Task: estimate the r2SCAN result for F3Mo2P3 (Cmmm) (at 6 GPa).
Answer: unit cell dimension a 8.476 Å, lattice parameter b 9.223 Å, lattice parameter c 3.932 Å, mass density 3.694 g cm⁻³, nearest-neighbor distance averaged over all atoms 2.096 Å and shortest bond length from Mo to its first coordination sphere 1.979 Å

Task: estimate the PET-OMat-S (machine-learned potential) result for In2Ni3 (R-3m).
Answer: bulk modulus B 108 GPa

Q: What does r2SCAN give for Al2NP (Ima2)?
A: The bulk modulus B is 121 GPa.

Task: estimate the PBE+D3(BJ) result for Hg2AsF (P-6m2) (-1.5% biaxial strain in the (0001) plane).
Answer: electronic density of states near the Fermi level (within about 0.2 eV) 0.250 states/eV per atom and mean magnitude of the group velocity on the Fermi surface 6.206 10⁵ m/s